[DFT (PBEsol)] Ir3Co11 [P-6m2]: incompressibility = 256 GPa